Calculated properties

Y2InSi in P21/m was studied in r2SCAN, where its n(Si 3p) per atom summed over filled states equals 3.1 and its DOS-weighted average of E − EF over occupied Si 3p states equals -2.38 eV.